Computed values

formula	symmetry	theory	result
Ag3GeF6	Pnnm, orthorhombic	r2SCAN	orbital-resolved DOS at EF for Ag 4d (eV⁻¹ per Ag atom) 0.063; orbital-resolved DOS at EF for Ge 4s (eV⁻¹ per Ge atom) 0.010; orbital-resolved DOS at EF for Ge 4p (eV⁻¹ per Ge atom) 0.011; orbital-resolved DOS at EF for F 2p (eV⁻¹ per F atom) 0.049
La2Ni12Si7	P-6, hexagonal	r2SCAN	orbital-resolved DOS at EF for La 5d (eV⁻¹ per La atom) 0.50; orbital-resolved DOS at EF for La 4f (eV⁻¹ per La atom) 0.062; orbital-resolved DOS at EF for Ni 3d (eV⁻¹ per Ni atom) 0.39; orbital-resolved DOS at EF for Si 3p (eV⁻¹ per Si atom) 0.27
NiRh4Al5	P4/mmm, tetragonal	r2SCAN	orbital-resolved DOS at EF for Ni 3d (eV⁻¹ per Ni atom) 0.66; orbital-resolved DOS at EF for Rh 4d (eV⁻¹ per Rh atom) 0.37; orbital-resolved DOS at EF for Al 3p (eV⁻¹ per Al atom) 0.18
NiIrSb	P4/nmm, tetragonal	r2SCAN	orbital-resolved DOS at EF for Ni 3d (eV⁻¹ per Ni atom) 0.13; orbital-resolved DOS at EF for Ir 5d (eV⁻¹ per Ir atom) 0.12; orbital-resolved DOS at EF for Sb 5s (eV⁻¹ per Sb atom) 0.020; orbital-resolved DOS at EF for Sb 5p (eV⁻¹ per Sb atom) 0.077
Ca2Ag2Au3	C2/m, monoclinic	r2SCAN	orbital-resolved DOS at EF for Ca 3d (eV⁻¹ per Ca atom) 0.28; orbital-resolved DOS at EF for Ag 4d (eV⁻¹ per Ag atom) 0.029; orbital-resolved DOS at EF for Au 5d (eV⁻¹ per Au atom) 0.047
Sr2AgGa5	Cmcm, orthorhombic	r2SCAN	orbital-resolved DOS at EF for Sr 4d (eV⁻¹ per Sr atom) 0.38; orbital-resolved DOS at EF for Ag 4d (eV⁻¹ per Ag atom) 0.037; orbital-resolved DOS at EF for Ga 4s (eV⁻¹ per Ga atom) 0.045; orbital-resolved DOS at EF for Ga 4p (eV⁻¹ per Ga atom) 0.27
Ta12NbO33	C2, monoclinic	r2SCAN	orbital-resolved DOS at EF for Ta 5d (eV⁻¹ per Ta atom) 0.002; orbital-resolved DOS at EF for Nb 4d (eV⁻¹ per Nb atom) 0.008; orbital-resolved DOS at EF for O 2p (eV⁻¹ per O atom) 0.23
Ba2SnGe	Amm2	r2SCAN	orbital-resolved DOS at EF for Ba 5d (eV⁻¹ per Ba atom) 0.29; orbital-resolved DOS at EF for Sn 5s (eV⁻¹ per Sn atom) 0.021; orbital-resolved DOS at EF for Sn 5p (eV⁻¹ per Sn atom) 0.11; orbital-resolved DOS at EF for Ge 4s (eV⁻¹ per Ge atom) 0.022; orbital-resolved DOS at EF for Ge 4p (eV⁻¹ per Ge atom) 0.14